[r²SCAN] trigonal Mg2SrP2 [P-3m1], uniaxial strain ε = +1.6% along [0001]: elastic strain energy = 1.773 meV/atom, axial stress under uniaxial loading (tensile positive) = 1.576 GPa